Task: estimate the rVV10 result for BiSbAs2O8 (Pm) (+1% uniaxial strain along [001]).
Answer: calculated lowest direct band-gap energy E_dir 3.097 eV

Q: What does revTPSS give for cubic ordered InSb0.75P0.25 (P-43m, cubic) (on the lattice of In4As3P)?
A: The calculated lowest direct band-gap energy E_dir is 0.405 eV.

Q: What does HSE06@PBE give for orthorhombic W3MoS4Se4 (Pmm2, orthorhombic) (+1% biaxial strain in the (010) plane)?
A: The calculated lowest direct band-gap energy E_dir is 1.406 eV.

Q: What does SCAN give for cubic SnZrO3 (Pm-3m, cubic) (on the lattice of PbZrO3)?
A: The calculated lowest direct band-gap energy E_dir is 2.082 eV.

Task: estimate the GGA-PBEsol result for cubic ordered GaSb0.75P0.25 (P-43m, cubic) (on the lattice of Ga4As3P).
Answer: calculated lowest direct band-gap energy E_dir 0.531 eV

Task: estimate the GW (G₀W₀@PBE) result for rhombohedral ordered AlP0.5As0.5 (R3m, rhombohedral) (+1% biaxial strain in the (0001) plane).
Answer: calculated lowest direct band-gap energy E_dir 2.931 eV

Task: estimate the mBJ result for orthorhombic AgLiS (Cmcm, orthorhombic) (+2% biaxial strain in the (010) plane).
Answer: calculated lowest direct band-gap energy E_dir 2.721 eV

Task: estimate the r2SCAN0 result for trigonal Pb8SSe4Te3 (P3m1, trigonal).
Answer: calculated lowest direct band-gap energy E_dir 2.273 eV